Copper incorporated on the hafnium sublattice (Cu$_\text{Hf}$) in m-hafnium dioxide (charge state -2, 1 unpaired electron, off-centre Cu, no phonon scattering by free carriers, 1×10^20 cm^-3 defects, averaged over crystal directions) was studied in r2SCAN + T-matrix and Boltzmann transport (remark: this method missed its lab check on dopants that give free carriers; the defect's scattering is probably a little low; leaves out scattering by the defect's spin or reorientation; the host's anharmonic force constants fit less well than usual), where its lattice thermal conductivity (LTC) at T = 200 K equals 14.8 W/(m K), its lattice thermal conductivity (LTC) at T = 400 K equals 8.01 W/(m K) and its lattice thermal conductivity (LTC) at T = 600 K equals 5.68 W/(m K).
Bismuth incorporated on the magnesium sublattice (Bi$_\text{Mg}$) in magnesia (MgO) (defect charge +3, concentration 1e20 cm⁻³, carrier-phonon scattering not included) was studied in HSE06 (partly with r2SCAN force constants) + T-matrix and Boltzmann transport (remark: the same calculation in r2SCAN missed its lab check on dopants that give free carriers; the defect's scattering is probably a little low), where its lattice thermal conductivity (LTC) at T = 200 K equals 42.6 W/(m K), its lattice thermal conductivity (LTC) at T = 400 K equals 26.3 W/(m K) and its lattice thermal conductivity (LTC) at T = 600 K equals 18.4 W/(m K).